DFT results

[transition-state theory on HSE06-D3(BJ)//r2SCAN+rVV10] α-cristobalite SiO2(101) with 4.9 Si-CH3 per nm², etch step (*O)3Si(CH3) + HF(g) → (*O)3SiF + CH4(g) (HF replacing CH3), 1.63 nm² supercell (remark: r2SCAN+rVV10 missed its lab check on barriers): log10 of the rate in s⁻¹ at which a free site reacts over the barrier with the gas at 1 Torr, 25 °C = -24.8, log10 of the rate in s⁻¹ at which a free site reacts over the barrier with the gas at 1 Torr, 250 °C = -13.1, log10 of the rate in s⁻¹ at which a free site reacts over the barrier with the gas at 1 Torr, 600 °C = -6.8, log10 of the unimolecular rate constant in s⁻¹ at 25 °C, adsorbed state to transition state = -21.6, log10 of the unimolecular rate constant in s⁻¹ at 250 °C, adsorbed state to transition state = -7.3, log10 of the unimolecular rate constant in s⁻¹ at 600 °C, adsorbed state to transition state = 0.3
[r2SCAN on HSE06 geometries] o-hafnium oxide (space group No. 29), nearest-neighbor V_O–V_O pair, charge -1, spin 1/2, on the O site with 4 Hf at a mean 2.18 Å and the O site with 4 Hf at a mean 2.18 Å, about C1 symmetry, nucleus: Hf with 6 O at 2.04 to 2.23 Å, 3.84 Å from the atom with the most spin (remark: hardly checked against measurements for such a metal; this charge is never the stable one; the electron may be partly the host's own; the orbital term is left out, and may be large; the isotropic part lacks core polarization): Hf-177 isotropic HFCC = 69.1 MHz, ¹⁷⁷Hf dipolar HFC A_dip (A∥ = A_iso + 2A_dip) = 5.36 MHz
[rev-vdW-DF2] O2 adsorbed on Ru(0001) precovered with 2.0 tmm per nm², 1.02 nm² cell, tmm: trimethylenemethane (remark: an adsorbed state may be short-lived; it may split as it lands): net adsorbate charge (Bader partitioning of the electron density) = -0.97 e, work-function difference between the surface with and without the adsorbate = 0.26 eV, highest harmonic wavenumber of the adsorbate = 528 cm^-1
[LAK on r2SCAN geometries] amorphous InGaZnO4 of low density (5.53 g/cm³), O atom (bonded to 1 In, 2 Ga and 1 Zn at 1.89 to 2.21 Å), defect-free, quenched sample 1 (remark: such values missed their lab check; a learned potential made the glass): C_Q (e²qQ/h) of ¹⁷O = 2.01 MHz
[PBEsol at r2SCAN's lattice] θ-alumina, nearest-neighbor V_O–H_i pair, -1 charge state, 3-fold coordinated O site, Cs symmetry: average distance between the defect H atom and 2 neighboring Al atoms = 1.614 Å
[DFT-HSE06] diamond-cubic Ge (space group Fd-3m), interstitial Ti, in the lowest form on its migration path (remark: the same calculation in r2SCAN missed its lab check): isotropic elastic dipole in charge state +1 with the Fermi level at the VBM (positive for lattice expansion) = 5.9 eV
[harmonic transition-state theory on rev-vdW-DF2] the reaction CH3N(CH)CH* → CH3NCH* + CH* on Mo(110) (remark: this method missed its lab check on barriers): log₁₀ of the forward rate constant k_f (s⁻¹) at 200 °C = 7.1, log₁₀ of the forward rate constant k_f (s⁻¹) at 300 °C = 8.3, log₁₀ of the forward rate constant k_f (s⁻¹) at 400 °C = 9.1, 300 °C reverse rate constant per site at unit coverages, log10(k/s⁻¹) = -6.8
[r2SCAN+rVV10] monoclinic (P21/c) HfO2 with Mg on 3.12% of the cation sites and compensating vacancies on 1.56% of the O sites, stress-free, one quasi-random Hf31MgO63 cell (remark: not checked against measurements): theoretical electronic band gap (counting any defect levels) = 4.43 eV
[ωB97M-V//ωB97X-D3(BJ)] dissociative attachment of a free electron to RuH2Cl (gas phase, products RuH2⁻ and Cl) (remark: not checked against measurements; a species has a lower, rearranged form): thermochemical threshold at 0 K = 2.34 eV
[DFT-r2SCAN] a-In-Zn-O (cation ratio In:Zn = 2:1), O atom (bonded to 3 In; 3.18 Å from the defect) at interstitial H (charge +1; as a hydroxyl; nearest metals Zn at 2.3 Å, In at 2.6 Å, In at 2.6 Å, Zn at 2.6 Å and In at 2.9 Å) (remark: not checked against measurements; a learned potential made the glass; without the cell's charged background, about 0.2 eV higher per unit of positive charge; with the core hole its sign may differ): O 1s XPS binding energy shift (initial-state approximation) referenced to the mean of all O sites in the defect-free film = -0.28 eV, change in the atom's initial-state O 1s binding energy on introducing the defect = 0.03 eV
[rev-vdW-DF2] reaction AlH2(N(CH3)2)* → AlH(N(CH3)2)* + H* on Al-terminated θ-CuAl2(001) (remark: this method puts whole depositions too far uphill): ΔE_r (each adsorbed species calculated separately) = 0.21 eV
[rev-vdW-DF2//r2SCAN+rVV10] clean Si(001)-(2×1), reaction Si3H8(g) → SiH(SiH3)2* + H* (dissociative adsorption) at neighbouring atoms of two dimers in one row (bare Si and bare Si), 2.36 nm² supercell (remark: not checked against measurements; a state with two lone dangling bonds may have a lower, spin-polarized form): energy of the product relative to the separated reactants = -2.18 eV
[LAK on r2SCAN geometries] Si3Ge in the P-4m2 structure with 4.17% B occupancy of the Si sublattice (1.5×10²¹ cm⁻³), ordered alloy, periodic array of neutral dopants, site beside 4 Si, at the undoped r2SCAN lattice, site symmetry -42m, no spin-orbit coupling (remark: not checked against measurements; another form is close in energy, and other methods may prefer it): ΔE_V on doping (host-core aligned) = 0.155 eV, fraction of spectral weight preserved at the valence band edge = 99 %, B contribution to the valence band maximum = 3.6 %, conduction-band shift ΔE_c relative to the undoped crystal, aligned at the host cores = 0.057 eV, Bloch spectral weight of the CB edge = 99 %, B contribution to the conduction band minimum = 0.0 %
[DFT-r2SCAN] non-crystalline In–Ga–Zn oxide with [In]:[Ga]:[Zn] = 2:1:1, In atom (bonded to 5 O; 2.54 Å from the defect) at interstitial H (charge +1; as a hydroxyl; nearest metals Zn at 2.5 Å, In at 2.5 Å, In at 2.6 Å, Ga at 2.7 Å and In at 3.1 Å) (remark: not checked against measurements; a learned potential made the glass; without the cell's charged background, about 0.2 eV higher per unit of positive charge; with the core hole its sign may differ): In 1s XPS binding energy shift (initial-state approximation) referenced to the mean of all In sites in the defect-free film = -0.09 eV, change in the atom's initial-state In 1s binding energy on introducing the defect = 0.01 eV
[HSE06 + Boltzmann transport with a constant mean free path] Pd1 Sr1 Tl2 (space group No. 63), after r2SCAN structural relaxation, unit cell with a < c < b (remark: not checked against measurements): transverse ordinary magnetoresistance Δρ/ρ_0 (three-axis mean, B × mean free path = 100 T·nm) = 3.3 %, transverse ordinary magnetoresistance Δρ/ρ_0 (three-axis mean, B × mean free path = 1000 T·nm) = 63 %, longitudinal orbital MR (three-axis average, field × mean free path = 100 T nm) = 1.3 %, longitudinal orbital MR (three-axis average, field × mean free path = 1000 T nm) = 18 %
[rev-vdW-DF2] subsurface interstitial O under the Ta(110) surface, 1.6 O atoms/nm², most stable site 2.15 to 4.3 Å deep (remark: this method missed its lab check on pure metals): absorption energy (μ_O = E(H2O) − E(H2), gas-phase references, exothermic negative) = -1.51 eV, E_rel with respect to O_ads = 1.20 eV
[r2SCAN+rVV10] single V atom on freestanding 1T-HfSe2 monolayer with two Se vacancies at nearest sites on opposite faces, at the transition state for crossing the sheet (remark: the spin state depends on the k-mesh; the top is a crossing of two electronic states): Hirshfeld magnetic moment of V = 2.81 Bohr magnetons, total spin magnetic moment = 3 Bohr magnetons
[optB88-vdW//rev-vdW-DF2] NH(ads) layer on TaN(10-11) (ε phase, N-term.), supercell area of 1.12 nm² (remark: not checked against measurements; the surface itself rearranges; a forced packing, past saturation): adlayer formation energy per adsorbate at 16.1/nm², with gaseous NH3 and H2 as reference states = 0.46 eV, adlayer formation energy per adsorbate at 17.0/nm², with gaseous NH3 and H2 as reference states = 0.57 eV
[LAK on r2SCAN geometries] non-crystalline In–Ga–Zn oxide with [In]:[Ga]:[Zn] = 1:4:1, Ga atom (neighbours O at 1.81, 1.81 and 1.86 Å; nearest metal In at 2.83 Å; 3.08 Å from the defect) at an O vacancy holding one H (charge 0; as H on metal; the missing O was bonded to 3 Ga; nearest metals Ga at 1.8 Å, Ga at 2.0 Å, Ga at 2.3 Å, In at 2.9 Å and Zn at 3.1 Å) (remark: not checked against measurements; a learned potential made the glass; the structure isn't a minimum in HSE06; the isotropic part lacks core polarization; this form is never the stable one in HSE06): A_iso(⁶⁹Ga) = 233 MHz, principal value of A(⁶⁹Ga) with the smallest magnitude = 195 MHz, intermediate-magnitude principal value of the ⁶⁹Ga hyperfine tensor = 198 MHz, ⁶⁹Ga hyperfine coupling A_zz (largest-magnitude principal value) = 305 MHz
[DFT-r2SCAN] non-crystalline In–Ga–Zn oxide with [In]:[Ga]:[Zn] = 1:1:2, Ga atom (bonded to 5 O; 3.73 Å from the defect) at interstitial H (charge +1; as a hydroxyl; nearest metals Zn at 2.2 Å, Zn at 2.5 Å, Zn at 2.5 Å, In at 2.7 Å and Zn at 3.1 Å) (remark: such values missed their lab check; a learned potential made the glass; the sign means little, as η is near 1): C_Q(⁷¹Ga) = -18.6 MHz, electric field gradient asymmetry parameter = 0.94
[RPBE//r2SCAN+rVV10] clean TiN(100), inhibitor layer of butanal (bound by butanal → C4H7O* + ½ H2), surface cell area 1.78 nm² (remark: r2SCAN+rVV10 missed its lab check on layers' densities and losses): saturation coverage, until sites run out or further molecules gain over 0.7 eV less than the first = 5.0 molecules per nm²
[ωB97X-D3(BJ)] gaseous Ir(NH2)2⁺, triplet, cation of: diamidoiridium (remark: a ground state's spin is unsure): zero-point energy = 1.446 eV, harmonic frequency of the softest vibrational mode = 171 cm^-1, maximum harmonic wavenumber ν̃_max = 3597 cm^-1
[HSE06 (relaxed in HSE06)] a-In-Ga-O (In:Ga = 1:1) containing an H_i defect, Fermi level at the conduction band minimum (CBM), statistics over 30 possible electron trap sites (remark: a learned potential made the glass): site fraction with stable q = +1 = 100 %
[r2SCAN+rVV10] antipolar orthorhombic (Pbca) Hf0.5Zr0.5O2 with Gd on 3.12% of the cation sites, Sc on 3.12% of the cation sites and compensating vacancies on 1.56% of the O sites, stress-free, one quasi-random Hf15Zr15GdScO63 cell: average QTAIM atomic charge of Gd = 2.18 e, average QTAIM atomic charge of Hf = 2.72 e, average QTAIM atomic charge of Zr = 2.69 e, average QTAIM atomic charge of Sc = 2.14 e, average QTAIM atomic charge of O = -1.36 e